First-principles data

SrRh4Zn8 (space group I4/mmm) by r²SCAN => V/N 15.8 A^3/atom